Within r2SCAN+rVV10, Ag2Pd3Te8 (C2/m) is found to have an electrons per atom (filled shells, Te 5p) of 4.2 and a band centre from the Fermi level (filled shells, Te 5p) of -3.36 eV.
hexagonal Ti₆MnSb₂ (P-62m, #189) was studied in r²SCAN, where its electrons per atom (filled shells, Sb 5p) equals 3.8 and its band centre from the Fermi level (filled shells, Sb 5p) equals -3.86 eV.
monoclinic Pd₅Te (C2/m, #12) was studied in r²SCAN, where its electrons per atom (filled shells, Pd 4d) equals 9.3, its band centre from the Fermi level (filled shells, Pd 4d) equals -2.58 eV, its electrons per atom (filled shells, Te 5s) equals 1.7, its band centre from the Fermi level (filled shells, Te 5s) equals -12.76 eV, its electrons per atom (filled shells, Te 5p) equals 3.8 and its band centre from the Fermi level (filled shells, Te 5p) equals -5.54 eV.
Within r2SCAN+U, triclinic NiV₂Te₂O₁₀ (P-1, #2) is found to have an electrons per atom (filled shells, Ni 3d) of 8.1, a band centre from the valence band top (filled shells, Ni 3d) of -2.68 eV, an electrons per atom (filled shells, V 3d) of 2.9, a band centre from the valence band top (filled shells, V 3d) of -3.76 eV, an electrons per atom (filled shells, Te 5s) of 1.4 and a band centre from the valence band top (filled shells, Te 5s) of -8.19 eV.
Sc3Ag2Zn (P-3m1) was studied in r²SCAN, where its electrons per atom (filled shells, Sc 3d) equals 1.9, its band centre from the Fermi level (filled shells, Sc 3d) equals -1.70 eV, its electrons per atom (filled shells, Ag 4d) equals 9.7, its band centre from the Fermi level (filled shells, Ag 4d) equals -5.40 eV, its electrons per atom (filled shells, Zn 3d) equals 9.9 and its band centre from the Fermi level (filled shells, Zn 3d) equals -7.21 eV.
Within r²SCAN, monoclinic NdPuN₂I (P2₁/m, #11) is found to have an electrons per atom (filled shells, Nd 5d) of 1.5, a band centre from the valence band top (filled shells, Nd 5d) of -2.86 eV, an electrons per atom (filled shells, Pu 6d) of 1.7, a band centre from the valence band top (filled shells, Pu 6d) of -3.19 eV, an electrons per atom (filled shells, Pu 5f) of 5.0 and a band centre from the valence band top (filled shells, Pu 5f) of -1.34 eV.
rhombohedral Ti₂CSb (R-3m, #166) was studied in r²SCAN, where its electrons per atom (filled shells, Ti 3d) equals 2.9, its band centre from the Fermi level (filled shells, Ti 3d) equals -2.61 eV, its electrons per atom (filled shells, C 2p) equals 3.4, its band centre from the Fermi level (filled shells, C 2p) equals -3.71 eV, its electrons per atom (filled shells, Sb 5s) equals 1.7 and its band centre from the Fermi level (filled shells, Sb 5s) equals -10.02 eV.
Within r2SCAN+rVV10, rhombohedral BiSbO₃ (R-3, #148) is found to have an electrons per atom (filled shells, Sb 5p) of 1.5, a band centre from the valence band top (filled shells, Sb 5p) of -3.86 eV, an electrons per atom (filled shells, O 2p) of 5.0 and a band centre from the valence band top (filled shells, O 2p) of -3.24 eV.
monoclinic TaPtTe₂ (P2₁/c, #14) was studied in r2SCAN+rVV10, where its electrons per atom (filled shells, Pt 5d) equals 8.8, its band centre from the Fermi level (filled shells, Pt 5d) equals -4.42 eV, its electrons per atom (filled shells, Ta 5d) equals 4.1, its band centre from the Fermi level (filled shells, Ta 5d) equals -3.04 eV, its electrons per atom (filled shells, Te 5s) equals 1.8 and its band centre from the Fermi level (filled shells, Te 5s) equals -12.03 eV.
monoclinic Sc₆GeTe₅ (C2/m, #12) was studied in r²SCAN, where its electrons per atom (filled shells, Te 5s) equals 1.7, its band centre from the Fermi level (filled shells, Te 5s) equals -12.63 eV, its electrons per atom (filled shells, Te 5p) equals 4.7 and its band centre from the Fermi level (filled shells, Te 5p) equals -4.28 eV.
monoclinic La₂CuAl (P2₁/m, #11) was studied in r²SCAN, where its electrons per atom (filled shells, La 5d) equals 2.3, its band centre from the Fermi level (filled shells, La 5d) equals -1.46 eV, its electrons per atom (filled shells, La 4f) equals 0.1, its band centre from the Fermi level (filled shells, La 4f) equals -1.26 eV, its electrons per atom (filled shells, Cu 3d) equals 9.7 and its band centre from the Fermi level (filled shells, Cu 3d) equals -3.39 eV.
monoclinic C₁₁H₁₀Cl₂N₂ (Cc, #9) was studied in r2SCAN+rVV10, where its electrons per atom (filled shells, C 2p) equals 2.8, its band centre from the valence band top (filled shells, C 2p) equals -5.40 eV, its electrons per atom (filled shells, H 1s) equals 0.7, its band centre from the valence band top (filled shells, H 1s) equals -6.27 eV, its electrons per atom (filled shells, N 2p) equals 3.7 and its band centre from the valence band top (filled shells, N 2p) equals -4.59 eV.
Within r²SCAN, monoclinic Hf₂PdAu₆ (C2/m, #12) is found to have an electrons per atom (filled shells, Hf 5d) of 3.0, a band centre from the Fermi level (filled shells, Hf 5d) of -3.54 eV, an electrons per atom (filled shells, Pd 4d) of 9.3, a band centre from the Fermi level (filled shells, Pd 4d) of -3.68 eV, an electrons per atom (filled shells, Au 5d) of 9.6 and a band centre from the Fermi level (filled shells, Au 5d) of -5.15 eV.
Within r2SCAN+U, trigonal Tl₃MgNi₂F₉ (P-3m1, #164) is found to have an electrons per atom (filled shells, F 2p) of 5.7 and a band centre from the valence band top (filled shells, F 2p) of -3.44 eV.
monoclinic Ca₂ScSbO₆ (P2₁/m, #11) was studied in r²SCAN, where its electrons per atom (filled shells, O 2p) equals 5.2 and its band centre from the valence band top (filled shells, O 2p) equals -1.97 eV.
Within r2SCAN+rVV10, CaScBi (I4/mmm) is found to have an electrons per atom (filled shells, Sc 3d) of 1.9, a band centre from the Fermi level (filled shells, Sc 3d) of -1.42 eV, an electrons per atom (filled shells, Bi 6s) of 1.7, a band centre from the Fermi level (filled shells, Bi 6s) of -11.55 eV, an electrons per atom (filled shells, Bi 6p) of 4.5 and a band centre from the Fermi level (filled shells, Bi 6p) of -3.06 eV.
Within r²SCAN, monoclinic KAu(NO₃)₄ (P2₁/c, #14) is found to have an electrons per atom (filled shells, O 2p) of 4.4 and a band centre from the valence band top (filled shells, O 2p) of -3.19 eV.
Within r2SCAN+rVV10, Rb2HfI2Cl4 (I4/mmm) is found to have an electrons per atom (filled shells, Rb 4p) of 6.0, a band centre from the valence band top (filled shells, Rb 4p) of -9.61 eV, an electrons per atom (filled shells, Hf 5d) of 2.5, an electrons per atom (filled shells, I 5p) of 5.4, a band centre from the valence band top (filled shells, I 5p) of -0.89 eV and an electrons per atom (filled shells, Cl 3p) of 5.5.
Within r²SCAN, rhombohedral Mn₂PtAuSb₂ (R3m, #160) is found to have an electrons per atom (filled shells, Sb 5s) of 1.7, a band centre from the Fermi level (filled shells, Sb 5s) of -10.03 eV, an electrons per atom (filled shells, Sb 5p) of 3.8 and a band centre from the Fermi level (filled shells, Sb 5p) of -3.89 eV.
Within r2SCAN+rVV10, orthorhombic RbGeI₃ (Pna2₁, #33) is found to have an electrons per atom (filled shells, Rb 4p) of 6.0, a band centre from the valence band top (filled shells, Rb 4p) of -10.85 eV, an electrons per atom (filled shells, Ge 4s) of 1.9, a band centre from the valence band top (filled shells, Ge 4s) of -6.96 eV, an electrons per atom (filled shells, Ge 4p) of 2.0 and an electrons per atom (filled shells, I 5p) of 5.3.
Within r²SCAN, monoclinic Ac(CN₂)F (P2₁/m, #11) is found to have an electrons per atom (filled shells, Ac 6d) of 1.0, a band centre from the valence band top (filled shells, Ac 6d) of -4.01 eV, an electrons per atom (filled shells, Ac 5f) of 0.4, a band centre from the valence band top (filled shells, Ac 5f) of -3.59 eV, an electrons per atom (filled shells, C 2p) of 1.9 and a band centre from the valence band top (filled shells, C 2p) of -4.59 eV.
orthorhombic Gd₂Ru₂Ir₃B₄ (Fmmm, #69) was studied in r²SCAN, where its electrons per atom (filled shells, Gd 5d) equals 2.0, its band centre from the Fermi level (filled shells, Gd 5d) equals -2.92 eV, its electrons per atom (filled shells, Gd 4f) equals 7.1, its band centre from the Fermi level (filled shells, Gd 4f) equals -5.07 eV, its electrons per atom (filled shells, Ru 4d) equals 7.2 and its band centre from the Fermi level (filled shells, Ru 4d) equals -2.52 eV.
tetragonal Ca₂CoNi₃Ge₄ (P-4m2, #115) was studied in r²SCAN, where its electrons per atom (filled shells, Co 3d) equals 7.9, its band centre from the Fermi level (filled shells, Co 3d) equals -2.03 eV, its electrons per atom (filled shells, Ni 3d) equals 8.9, its band centre from the Fermi level (filled shells, Ni 3d) equals -2.07 eV, its electrons per atom (filled shells, Ge 4s) equals 1.5 and its band centre from the Fermi level (filled shells, Ge 4s) equals -8.97 eV.
Within r²SCAN, CrFePt14 (P4/mmm) is found to have an electrons per atom (filled shells, Cr 3d) of 4.9, a band centre from the Fermi level (filled shells, Cr 3d) of -2.17 eV, an electrons per atom (filled shells, Fe 3d) of 6.3, a band centre from the Fermi level (filled shells, Fe 3d) of -4.04 eV, an electrons per atom (filled shells, Pt 5d) of 8.9 and a band centre from the Fermi level (filled shells, Pt 5d) of -3.49 eV.
orthorhombic ordered Hg₀.₅Zn₀.₅NiF₄ (Cmmm, #65) was studied in r2SCAN+U, where its electrons per atom (filled shells, Hg 5d) equals 9.9, its band centre from the valence band top (filled shells, Hg 5d) equals -3.87 eV, its electrons per atom (filled shells, Zn 3d) equals 10, its band centre from the valence band top (filled shells, Zn 3d) equals -3.27 eV, its electrons per atom (filled shells, Ni 3d) equals 8.1 and its band centre from the valence band top (filled shells, Ni 3d) equals -1.82 eV.
Within r²SCAN, monoclinic Lu₂Mo₄O₁₅ (P2₁/c, #14) is found to have an electrons per atom (filled shells, Lu 5d) of 1.1, a band centre from the valence band top (filled shells, Lu 5d) of -2.75 eV, an electrons per atom (filled shells, Lu 4f) of 14, a band centre from the valence band top (filled shells, Lu 4f) of -1.37 eV, an electrons per atom (filled shells, Mo 4d) of 3.4 and a band centre from the valence band top (filled shells, Mo 4d) of -3.63 eV.
Sc2PtGe (P21/m) was studied in r²SCAN, where its electrons per atom (filled shells, Sc 3d) equals 1.8, its band centre from the Fermi level (filled shells, Sc 3d) equals -2.33 eV, its electrons per atom (filled shells, Pt 5d) equals 8.9, its band centre from the Fermi level (filled shells, Pt 5d) equals -3.88 eV, its electrons per atom (filled shells, Ge 4s) equals 1.5 and its band centre from the Fermi level (filled shells, Ge 4s) equals -8.77 eV.
Within r²SCAN, monoclinic YCuGe₃ (P2/m, #10) is found to have an electrons per atom (filled shells, Y 4d) of 2.2, a band centre from the Fermi level (filled shells, Y 4d) of -2.97 eV, an electrons per atom (filled shells, Cu 3d) of 9.7, a band centre from the Fermi level (filled shells, Cu 3d) of -4.23 eV, an electrons per atom (filled shells, Ge 4s) of 1.4 and a band centre from the Fermi level (filled shells, Ge 4s) of -9.21 eV.
Within r²SCAN, hexagonal CaRu₂Al₉ (P6/mmm, #191) is found to have an electrons per atom (filled shells, Ru 4d) of 7.7, a band centre from the Fermi level (filled shells, Ru 4d) of -3.01 eV, an electrons per atom (filled shells, Al 3p) of 2.2 and a band centre from the Fermi level (filled shells, Al 3p) of -3.78 eV.
Within r2SCAN+U, monoclinic Ca₂TaMoO₆ (C2/m, #12) is found to have an electrons per atom (filled shells, Ta 5d) of 2.4, a band centre from the valence band top (filled shells, Ta 5d) of -5.32 eV, an electrons per atom (filled shells, Mo 4d) of 4.1, a band centre from the valence band top (filled shells, Mo 4d) of -3.00 eV, an electrons per atom (filled shells, O 2p) of 5.1 and a band centre from the valence band top (filled shells, O 2p) of -3.88 eV.
Within r²SCAN, rhombohedral Y₃Pt₈Cu (R3m, #160) is found to have an electrons per atom (filled shells, Y 4d) of 2.0, a band centre from the Fermi level (filled shells, Y 4d) of -3.17 eV, an electrons per atom (filled shells, Pt 5d) of 9.0, a band centre from the Fermi level (filled shells, Pt 5d) of -3.54 eV, an electrons per atom (filled shells, Cu 3d) of 9.8 and a band centre from the Fermi level (filled shells, Cu 3d) of -2.18 eV.
triclinic C₁₀H₁₆N₂O₇ (P1, #1) was studied in r2SCAN+rVV10, where its electrons per atom (filled shells, C 2p) equals 2.5, its band centre from the valence band top (filled shells, C 2p) equals -5.44 eV, its electrons per atom (filled shells, H 1s) equals 0.5, its band centre from the valence band top (filled shells, H 1s) equals -6.39 eV, its electrons per atom (filled shells, O 2p) equals 4.7 and its band centre from the valence band top (filled shells, O 2p) equals -3.87 eV.